crystal, case, method, remark, net Ru GPC at 300 °C [atoms/nm²]
thermal Ru ALD on Ru(0001) with RuOF4 as precursor and AlH3(N(CH3)3) as co-reactant, "doses: 10 Pa for 2 s then 100 Pa for 10 s, with 5 s purges", a mean-field microkinetic model on optB88-vdW//rev-vdW-DF2 (worse than guessing on published processes), "this model missed its lab check; no growth of Ru, with solid Al2O3 favoured; that may be false, as this functional puts deposition too far uphill; the co-reactant alone keeps depositing its own metal; the outcome rests on a by-product's vapour pressure, which is very unsure", 0.00